Computed values

Formula  Symmetry  System  Functional  Minimum H-Re distance [Å]  Distance between the H atom and the closest Re site of the perfect lattice [Å]  H jump distance [Å]
Re  P63/mmc  interstitial H (H(i)) diffusion, highest-lying saddle-point configuration for hydrogen migration in the [001] direction, 3-fold coordinated by rhenium  r2SCAN  1.71  1.60  2.24